DFT results

RPBE//rev-vdW-DF2 run on gas-to-solid reaction forming one MoSi2(s) from MoF6(g) and 4 SiH3N(CH3)2(g), with 2 SiHF3(g), 4 HN(CH3)2(g) and 3 H2(g) as by-products (remark: this method missed its lab check, putting depositions too far uphill) finished: electronic reaction energy = -7.06 eV, reaction free energy with each gas at 1 bar (200 °C) = -9.05 eV, reaction free energy with each gas at 1 bar (300 °C) = -9.50 eV, reaction free energy with each gas at 1 bar (400 °C) = -9.95 eV
optB88-vdW//rev-vdW-DF2 run on the reaction CoH(PF3)4(g) + 7/6 (CH3)2NNH2(g) → Co(s) + 4 PF3(g) + HCN(g) + 4/3 CH4(g) + 4/3 NH3(g) (remark: this method missed its lab check, putting depositions too far uphill) finished: electronic reaction energy = 1.20 eV, reaction free energy with each gas at 1 bar (200 °C) = -3.33 eV, reaction free energy with each gas at 1 bar (300 °C) = -4.19 eV, reaction free energy with each gas at 1 bar (400 °C) = -5.03 eV